First-principles data

- SSe3SnTa (P3m1, trigonal): rVV10 lowest optical phonon at the zone centre (negative if imaginary) 22.53 cm⁻¹
- GeSi (R-3m, rhombohedral), +2% biaxial strain in the (11-20) plane: r²SCAN lowest optical phonon at the zone centre (negative if imaginary) 61.15 cm⁻¹
- rubidium indium iodide (RbIn4I5) (I4/m, tetragonal), +1.5% biaxial strain in the (001) plane: HSE lowest optical phonon at the zone centre (negative if imaginary) 19.27 cm⁻¹
- Al7As2Sb5 (R3m, rhombohedral), +2% uniaxial strain along [11-20]: r²SCAN lowest optical phonon at the zone centre (negative if imaginary) 33.05 cm⁻¹
- barium iridium zinc nitride (Ba2IrZnN) (P4/mmm, tetragonal), -1% uniaxial strain along [110]: GGA-PBEsol lowest optical phonon at the zone centre (negative if imaginary) 19.42 cm⁻¹
- orthorhombic CuGeO3, -1.5% uniaxial strain along [010]: CHGNet 0.3.0+D3(BJ) (machine-learned potential) (remark: not the ground state) lowest optical phonon at the zone centre (negative if imaginary) 54.92 cm⁻¹
- intermetallic Y3Au2CuAl3 (P-62m, hexagonal): MACE-MPA-0 (machine-learned potential) lowest optical phonon at the zone centre (negative if imaginary) 71.78 cm⁻¹
- Pb2AlTaO6 (Fm-3m), at 6 GPa: HSE lowest optical phonon at the zone centre (negative if imaginary) 46.76 cm⁻¹
- intermetallic Mn2FeAl (P4/mmm, tetragonal), on the lattice of Mn2FeGa: r²SCAN (remark: doubtful: it relaxed to a cell whose proportions differ from the given one's by over 8%) lowest optical phonon at the zone centre (negative if imaginary) 224.5 cm⁻¹
- AsIn4Sb3 (Pmm2, orthorhombic), +1% biaxial strain in the (001) plane: GGA-PBEsol lowest optical phonon at the zone centre (negative if imaginary) 36.64 cm⁻¹
- yttrium indium scandium nitride (YIn2ScN4) (Pm, monoclinic): GGA-PBEsol lowest optical phonon at the zone centre (negative if imaginary) 84.79 cm⁻¹
- Ag2Al2SSe3 (C2, monoclinic): DFT-LDA lowest optical phonon at the zone centre (negative if imaginary) 35.28 cm⁻¹
- hafnium zirconium chloride (HfZr3Cl8) (R3m, rhombohedral): r²SCAN+D3(BJ) lowest optical phonon at the zone centre (negative if imaginary) 126.8 cm⁻¹
- Ca3SeTe2 (Immm, orthorhombic): vdW-DF3-opt2 lowest optical phonon at the zone centre (negative if imaginary) 73.03 cm⁻¹
- Ti2S3 (R-3m): DFT-LDA lowest optical phonon at the zone centre (negative if imaginary) 126.3 cm⁻¹
- L12 Pd3Sn, +1.5% biaxial strain in the (111) plane: GGA-PBEsol lowest optical phonon at the zone centre (negative if imaginary) 104.9 cm⁻¹
- Ag2C2N2OS (Pm, monoclinic): r²SCAN+D3(BJ) lowest optical phonon at the zone centre (negative if imaginary) 24.70 cm⁻¹
- AgAlBrCl3 (P1, triclinic): r²SCAN lowest optical phonon at the zone centre (negative if imaginary) 26.55 cm⁻¹, mean electronic relative permittivity 2.739, long-wavelength refractive index (mean over directions) 1.655
- O8P2PbZr (P-3m1, trigonal): DFT-LDA lowest optical phonon at the zone centre (negative if imaginary) -71.88 cm⁻¹
- MoRu3Ge2 (P4/mmm): GGA-PBEsol lowest optical phonon at the zone centre (negative if imaginary) 101.0 cm⁻¹
- Al2AsIn4Sb5 (P3m1, trigonal), -1% biaxial strain in the (0001) plane: PET-OMat-S (machine-learned potential) lowest optical phonon at the zone centre (negative if imaginary) 23.44 cm⁻¹
- As2Ga3N (I-4m2, tetragonal): r²SCAN lowest optical phonon at the zone centre (negative if imaginary) 73.65 cm⁻¹
- BiC2O3 (C2/m, monoclinic), -1.6% biaxial strain in the (100) plane: rVV10 lowest optical phonon at the zone centre (negative if imaginary) 35.44 cm⁻¹
- C6HfSi3Ta2 (P3m1, trigonal): GGA-PBEsol lowest optical phonon at the zone centre (negative if imaginary) 31.11 cm⁻¹